Simulation summary

formula & space group & functional & energy of formation [eV/atom] \\
\hline
SrPdAl4 & Pmma & DFT (r2SCAN) & -0.5 \\